Q: What does r2SCAN give for Ba3P14 (P2_1/c)?
A: The effective longitudinal optical phonon frequency is 14 meV.

Task: estimate the r2SCAN+rVV10 and r2SCAN result for AgMg2AlSe4 (I-42m).
Answer: effective longitudinal optical phonon frequency 39 meV